Formula  Symmetry  Case  Functional  Magnetic moment per atom [μ_B/atom]
Ba2CuSi2O7  P-421m, tetragonal  at 6 GPa  r²SCAN  0.08
MnAu3In  P21/m  -  r²SCAN  0.87
RhCu  Pm-3m, cubic  -  HSEsol  0.62
Co5Pd2  Immm, orthorhombic  spins ferromagnetic  r²SCAN  1.41